Q: What does r2SCAN+U give for BeCrO4 in F-43m?
A: The net spin moment is 0.00 Bohr magnetons per atom.

Task: estimate the r2SCAN+U result for Na5Mn6Pd12O36 in Cm (remark: the magnetic order is undecided).
Answer: net spin moment 0.12 Bohr magnetons per atom